Computed values

Crystal & Symmetry & System & Method & Remark & Result \\
\hline
ScAg3Au & Cm & - & r²SCAN & - & size of the Au NMR quadrupolar coupling C$_Q$ 129 MHz; highest zero-field quadrupole resonance frequency of the Au nuclei 64.6 MHz \\
tetragonal MnIr$_4$ & I4/m & - & r2SCAN with spin–orbit coupling & - & MAE -0.76 meV per magnetic atom \\
calcium metaborate-I & - & 300 K & r²SCAN & - & phonon thermal conductivity along the a axis 3.0 W/mK; κ$_L$,b 9.9 W/mK; phonon thermal conductivity parallel to c 2.5 W/mK \\
orthorhombic SrIr & Cmcm & 193Ir Mössbauer resonance & r²SCAN & - & Ir quadrupole splitting -0.75 mm/s; principal component of the electric field gradient at the iridium site -4.27 ×10²¹ V/m²; EFG asymmetry parameter η at the Ir site 0.94 \\
zircon lutetium orthovanadate & - & Mo replacing vanadium (Mo$_{\mathrm{V}}$), at the allowed chemical potentials that minimize its formation energy & r2SCAN with HSE06 band edges & further charges may be stable & formation energy with the Fermi level at midgap -0.84 eV \\
stannite Ag2CdGeSe4 & I-42m & Ge on Cd's site & HSE & - & trap level E$_t$ − E$_v$ (2+/+) 0.22 eV; trap depth E$_c$ − E$_t$ (2+/+) 0.66 eV; trap level E$_t$ − E$_v$ (+/0) 0.26 eV; trap depth E$_c$ − E$_t$ (+/0) 0.61 eV \\
B$_{2}$CuIr$_{5}$Mg$_{2}$ & P4/mbm, No. 127 & - & r²SCAN & - & EFG asymmetry parameter η at the B site 0.08 \\
Ba9Mg4N & I4/m & - & r²SCAN & - & size of the N NMR quadrupolar coupling C$_Q$ 1.37 MHz; highest zero-field quadrupole resonance frequency of the N nuclei 1.03 MHz \\
tetragonal Ti$_5$AuIn$_4$ & P4/mmm & 197Au Mössbauer resonance & r²SCAN & - & Au quadrupole splitting -2.12 mm/s; principal component of the electric field gradient at the gold site -20.0 ×10²¹ V/m²; EFG asymmetry parameter η at the Au site 0.00 \\
monoclinic sodium iron double molybdate (NaFeMo$_2$O$_8$) & C2/c & 300 K & r2SCAN+U & - & median group velocity of heat-carrying phonons along the direction of lowest thermal conductivity 1.2 km s⁻¹; median phonon lifetime (heat-carrying modes, minimum-κ direction) 2.6 ps \\
tetragonal YIrIn$_5$ & P4/mmm & 193Ir Mössbauer resonance & r²SCAN & - & Ir quadrupole splitting 0.68 mm/s; principal component of the electric field gradient at the iridium site 4.42 ×10²¹ V/m²; EFG asymmetry parameter η at the Ir site 0.00 \\
monoclinic Cs$_3$NaAu$_2$As$_2$ & Pm & 197Au Mössbauer resonance & r2SCAN+rVV10 & - & Au quadrupole splitting -5.53 mm/s; principal component of the electric field gradient at the gold site -52.0 ×10²¹ V/m²; EFG asymmetry parameter η at the Au site 0.12 \\
Mg4Pd2PtAg & R-3m & - & r²SCAN & - & principal component of the electric field gradient at the platinum site -1.27 ×10²¹ V/m²; EFG asymmetry parameter η at the Pt site 0.00 \\
tetragonal Rh$_9$IrZn$_2$ & P4/mmm & - & r²SCAN & - & principal component of the electric field gradient at the iridium site -1.51 ×10²¹ V/m²; EFG asymmetry parameter η at the Ir site 0.00; size of the Ir NMR quadrupolar coupling C$_Q$ 29.9 MHz; highest zero-field quadrupole resonance frequency of the Ir nuclei 14.9 MHz \\
Ni14PtGe & Amm2 & - & r2SCAN with spin–orbit coupling & - & magneto-crystalline anisotropy energy density K$_{MCA}$ 0.25 MJ/m³; MAE 0.020 meV per magnetic atom; magnetic anisotropy field H$_K$ 0.98 T; magnetic hardness parameter 0.87; theoretical maximum energy product 84 kJ/m³ \\
SrHg2Sn2 & C2/m & - & r2SCAN with spin–orbit coupling & The undoped crystal's own electrons and holes change the coefficient by 10 μV/K or more up to 10²¹ per cm³ at 300 K, up to 10²¹ at 600 K and up to 10²¹ at 900 K, and the second set's often at heavier doping and lower temperature too. Those values, of which some even have their sign reversed, hang on the overlap, and on giving electrons and holes the same relaxation time. r2SCAN can close a real gap & undoped Seebeck coefficient along the best-conducting direction at 300 K 0 μV K⁻¹; undoped Seebeck coefficient along the best-conducting direction at 600 K 0 μV K⁻¹; undoped Seebeck coefficient along the best-conducting direction at 900 K 1 μV K⁻¹ \\